Computed values

W$_{2}$MoSi$_{6}$ (C222, no. 21), ε_[100] = +2.4%, uniaxial
functional: r2SCAN
energy difference ΔE with respect to the unstrained lattice: 9.244 meV/atom
applied uniaxial stress (σ > 0 for tension): 8.933 GPa